* aqueous species Ga(C2H4N4)(OH)(H2O)4²⁺, octahedral, singlet, ligand bound by 1 ring N, protonated at ring N; ligand, in any protonation state: 3-amino-1,2,4-triazole: B3LYP-D4/C-PCM with no outer waters bond length from Ga to the ligand's ring N 2.006 Å, bond length from Ga to hydroxide 1.861 Å, shortest bond length from Ga to water 2.051 Å, longest bond length from Ga to water 2.082 Å